Simulation summary

Crystal, Case, Functional, Remark, Result
pristine NiAl (110) facet, "surface Al atom (bonded to 6 Ni and 2 Al, and to N of the adsorbate; 0.2 Å above the adsorbate-free surface's top heavy atom; one of 2 alike) beside reacted SiH(NMe2)3 (split into C6H18N3Si (on Al and Ni) and H (on Ni)), surface coverage 1.08 nm⁻²", RPBE ΔSCF on r2SCAN+rVV10 geometries, "its lab check passed, but had no case like this; its calibration, in a metal, may not carry over; other products may be lower", "core-level Al 2p3/2 binding energy (from the Fermi level, calibrated to one measured line) 72.90 eV"
amorphous Al2O3 with 7.2 F atoms/nm², "surface Al atom (bonded to F and 3 O, and to Cl of the adsorbate; 1.6 Å below the adsorbate-free surface's top heavy atom) beside intact adsorbed AlMe2Cl, surface coverage 0.90 nm⁻²", HSE06 ΔSCF on r2SCAN+rVV10 geometries, "its lab check passed, but had no case like this; one small patch, and a learned potential made the glass; the surface is metastable, as it has a lower form; its calibration, in a metal, may not carry over; a bond of the surface opens", "core-level Al 2p3/2 binding energy (from the vacuum level of the adsorbate-free surface, calibrated to one measured line) 81.78 eV"